First-principles data

Formula, Case, Method, Remark, Result
"amorphous HfO2, OH-terminated at 6.7 per nm²", "recoil ejection of Hf(OH) from the surface, outward normal recoil of the entire Hf(OH) group, E = 14.71 eV (6 Hf-O bonds to the substrate, Hf depth 2.22 Å from the topmost atom), 1.19 nm² lateral cell, 0 K, 1 trajectory, ejected fragment = kicked atoms + ligands carried along − any that split off", r2SCAN molecular dynamics, "may be off, as the trajectory didn't conserve energy well; a learned potential made the glass", rise of the departing fragment (at 14.8 fs) 0.55 Å; rise of the departing fragment (at 28.3 fs) 1.00 Å; rise of the departing fragment (at 46.3 fs) 1.53 Å; rise of the departing fragment (at 64.3 fs) 2.01 Å; rise of the departing fragment (at 85.3 fs) 2.53 Å; rise of the departing fragment (at 112.3 fs) 3.02 Å
"rearranged form of amorphous InGaZnO4 with OH, then modified (added HF: 5.2 per nm²)", "recoil ejection of ZnF from the surface, kick along the outward normal to the group ZnF as a whole with ligands that it shared with its neighbours, which has 3 Zn-O, 1 Zn-F and 1 F-Zn bonds to the surface and whose Zn lies 3.80 Å below the highest atom, 1.16 nm² cell at 0 K, one trajectory after a recoil of 10.98 eV, the departing fragment being the kicked atoms with any ligands that hung on them, less any that have broken away", r2SCAN molecular dynamics, "may be off, as the trajectory didn't conserve energy well; a learned potential made the glass", rise of the departing fragment (at 10.3 fs) 0.51 Å; rise of the departing fragment (at 22.3 fs) 1.06 Å; rise of the departing fragment (at 34.3 fs) 1.54 Å; rise of the departing fragment (at 48.05 fs) 2.03 Å; rise of the departing fragment (at 64.29 fs) 2.54 Å; rise of the departing fragment (at 80.79 fs) 3.00 Å